Simulation summary

WMo₃S₆Se₂ in P3m1, No. 156, V_{Mo}× (site 1 of 3), 36 atoms/cell
functional: PBE+D3(BJ)
remark: doubtful: the moment doesn't fit the electron count, so bands are partly filled on this k-mesh
net spin moment of the cell: 0.990 μB
largest spin moment on one atom: 0.115 μB

Na₃BN₂ in P2₁/c, No. 14, Bᵢ×, 24-site supercell, all Δμ = 0 relative to the elemental phases
functional: PBE+D3(BJ)
remark: doubtful: it includes the strain energy of another functional's geometry
formation energy: 2.5 eV

Mg2AsI in R3m
functional: HSEsol
theoretical widest gap near the Fermi level: 1.380 eV
theoretical gap between filled and empty levels: 1.380 eV

Hf3Co3Ge2Si in P-6
functional: MACE-MPA-0 (machine-learned potential)
elastic constant C44: 128.9 GPa
highest zone-centre vibration of the computed cell: 374.7 cm⁻¹

HfZrO4 in Pc, (010) surface, 10.1 Å film
functional: PBEsol
electron affinity: 3.7 eV

GeSi₇ in R3, No. 146, Si_{Ge}×, 32-atom supercell, Si-rich conditions
functional: optB88-vdW
remark: doubtful: it includes the strain energy of another functional's geometry
formation energy: 1.3 eV

WMoSe₄ in Pmma, No. 51, 2D sheet, 2-layer slab
functional: r2SCAN+rVV10
ionization potential: 5.3 eV

BaMgGe in P4/nmm, No. 129, (100) face, d_slab = 6.9 Å
functional: PBE
remark: doubtful: it includes the strain energy of another functional's geometry
surface energy: 0.8 J/m²

B2S2Te in I41md, Sb substituting for S, 1 in 12
functional: PBE
lattice constant a: 6.296 Å
lattice constant c: 8.911 Å
mean distance from the doped site to its 3 nearest neighbours: 2.318 Å
change in volume per atom: 3.398 %

LuNbO₄ in P2₁, No. 4, (001) face, d_slab = 10.7 Å
functional: LAK
electron affinity: 1.2 eV

SnGeO₂ in P4mm, No. 99
functional: r2SCAN+rVV10
shear modulus (Hill average): 29.12 GPa
Young's modulus (Hill average): 73.68 GPa
energy of mixing from SnO and GeO in the P4/nmm structure: 18.59 meV/atom
Poisson's ratio (Hill average): 0.265

Cs₂AgAlCl₆ in Fm-3m, No. 225, Sn_{Al}, sublattice concentration 1/4
functional: r2SCAN
lattice constant a: 10.35 Å
mean distance from the doped site to its 6 nearest neighbours: 2.610 Å
change in volume per atom: 3.412 %